Computed values

[r2SCAN meta-GGA] NaCuMnSe2 (Cm), -0.8% biaxial strain in the (001) plane: volume = 20.5 Å³/atom